* bare hexagonal La2O3(0001), Si atom (bonded to N and 3 C; one of 2 alike) of intact adsorbed SiMe3(NHSiMe3), coverage 0.83 per nm²: r2SCAN ΔSCF on r2SCAN+rVV10 geometries (remark: not checked against measurements) initial-state part of the Si 2p3/2 shift (relative to Si bonded to N and 3 C in gaseous SiMe3(NHSiMe3)) 0.48 eV